C40 chromium disilicide (P6₂22), (0001) slab, 6.3 Å film by r²SCAN → E_vac − EF 4.19 eV [experiment: CrSi2 (P6222): work function 3.78 eV]
Sn₄Sr₃Zn₂, slab cut parallel to the (110) plane, about 9 Å thick (on the ordered crystal's own axes), with Pb for the outermost Sn by DFT-LDA → E_vac − EF 2.93 eV
VTc (Pm-3m), (110) surface, 4.2 Å film by r²SCAN → E_vac − EF 4.53 eV
ScRhCuSi2 (I-4m2), (100) surface, 5.7 Å film by SOGGA → E_vac − EF 4.38 eV
hexagonal B₄TiZr (P6/mmm), (11-20) slab, 7.7 Å film by r2SCAN+D3(BJ) → E_vac − EF 4.21 eV
monoclinic AuCaGaIn (C2/m), (100) slab, 10.4 Å film by SOGGA → E_vac − EF 3.13 eV
AlPt₂, slab cut parallel to the (100) plane, about 11 Å thick by HLE17 → E_vac − EF 5.30 eV
tetragonal C₂RhU₂ (I4/mmm), (001) slab, 18.5 Å film by GGA-PBEsol → E_vac − EF 3.14 eV
HfAsP (P4/nmm), (100) surface, 7.2 Å film by r2SCAN+SOC → E_vac − EF 4.55 eV
tetragonal FePd₄Pt₄ (I4/mmm), (100) slab, 8.2 Å film by HSE → E_vac − EF 4.85 eV
tetragonal NaO₂Tl (I4₁/amd), (001) slab, 9.4 Å film by GGA-PBEsol (remark: doubtful) → E_vac − EF 5.29 eV
cubic AlMo (Fd-3m), (001) slab, 9.3 Å film by r²SCAN → E_vac − EF 3.98 eV
hexagonal Mg₅Zn (P-6m2), (11-20) slab, 7.8 Å film by HSE → E_vac − EF 3.54 eV
V2MoS6 (C2/m), sheet, 2 layers by mBEEF → E_vac − EF 6.00 eV
orthorhombic Cu₅PdZn₆ (Cmmm), (010) slab, 5.7 Å film by HSE → E_vac − EF 4.30 eV
AuGa, slab cut parallel to the (10-10) plane, about 10 Å thick by HSEsol+SOC → E_vac − EF 4.28 eV